Computed values

According to ωB97M-V//r2SCAN+rVV10, (cyclopentadienyl)tris(dimethylamido)hafnium adsorbed on a full inhibitor layer of 3-hexyne (bound by hexyne + H* → C6H11*; 2.5 per nm²) on amorphous HfO2 surface bearing 6.7 OH groups per nm² (supercell area of 1.19 nm²) (remark: not checked against measurements; one patch of a glass that a learned potential made) has a ΔE_ads for the molecularly adsorbed state (negative = stable) of -0.88 eV.

At the HSE06-D3(BJ)//r2SCAN+rVV10 level, bis(ethylbenzene)molybdenum adsorbed on amorphous Al2O3 surface bearing 7.2 OH groups per nm² (supercell area of 2.22 nm²) (remark: not checked against measurements; one patch of a glass that a learned potential made; the slab has a lower form) shows a ΔE_ads for the molecularly adsorbed state (negative = stable) of -1.27 eV.

According to HSE06-D3(BJ)//r2SCAN+rVV10, tetrakis(dimethylamido)hafnium adsorbed on methylated a-SiO2 slab modeling SiOCH, bearing 2.8 Si-CH3 groups and 1.4 OH groups per nm² (supercell area of 1.45 nm²) (remark: not checked against measurements; one patch of a glass that a learned potential made; the slab may have a lower form) has a ΔE_ads for the molecularly adsorbed state (negative = stable) of -1.23 eV.

According to optB88-vdW//r2SCAN+rVV10, tetraisopropoxohafnium adsorbed on a full inhibitor layer of aniline (bound by aniline → C6H6N* + ½ H2; 1.9 per nm²), less one molecule per cell, on clean Ru(0001) surface (supercell area of 1.57 nm²) (remark: not checked against measurements) has a ΔE_ads for the molecularly adsorbed state (negative = stable) of -2.39 eV.

At the optB88-vdW//r2SCAN+rVV10 level, Mo(C6H6)2 adsorbed on a full inhibitor layer of butanethiol (bound by BuSH → C4H9* + S* + ½ H2; 2.7 per nm²) on clean W(110) surface (supercell area of 1.48 nm²) (remark: not checked against measurements; a structure isn't fully relaxed) shows a ΔE_ads for the molecularly adsorbed state (negative = stable) of -0.93 eV.

According to r2SCAN+rVV10, MoCl5 adsorbed on clean Mo(110) surface (supercell area of 1.12 nm²) (remark: a lower, reacted state exists) has a ΔE_ads for the molecularly adsorbed state (negative = stable) of -6.78 eV.

According to rev-vdW-DF2//r2SCAN+rVV10, (cyclopentadienyl)tris(dimethylamido)hafnium adsorbed on a full inhibitor layer of benzotriazole (bound by benzotriazole + NH2* → C6H4N3* + NH3; 3.4 per nm²), less one molecule per cell, on amorphous Si3N4 with 4.3 NH2 and 4.3 NH per 100 Å² of surface (supercell area of 1.16 nm²) (remark: not checked against measurements; one patch of a glass that a learned potential made; the slab has a lower form) has a ΔE_ads for the molecularly adsorbed state (negative = stable) of -0.81 eV.

According to RPBE//r2SCAN+rVV10, H2 adsorbed on TiN(111), with a full layer of O in the places of the next N, and H on one O in three, carrying the product of Mo(CO)6 → Mo(CO)5* + CO (supercell area of 0.93 nm²) (remark: not checked against measurements; the precursor's own reaction is doubtful) has a ΔE_ads for the molecularly adsorbed state (negative = stable) of 0.04 eV.

At the rev-vdW-DF2//r2SCAN+rVV10 level, HfCl4 adsorbed on a full inhibitor layer of aniline (bound by aniline → C6H6N* + ½ H2; 2.0 per nm²) on bare Co(0001) (1.47 nm² cell) (remark: not checked against measurements; the inhibitors move aside, over an unknown barrier) shows a ΔE_ads for the molecularly adsorbed state (negative = stable) of -1.79 eV.

At the r2SCAN+rVV10 level, HfCl4 adsorbed on a full inhibitor layer of (dimethylamino)trimethylsilane (bound by SiMe3(NMe2) → SiC3H9* + C2H6N*; 1.3 per nm²), less one molecule per cell, on bare C54-TiSi2(001) (1.57 nm² cell) (remark: not checked against measurements; the slab has a lower form) shows a ΔE_ads for the molecularly adsorbed state (negative = stable) of -3.85 eV.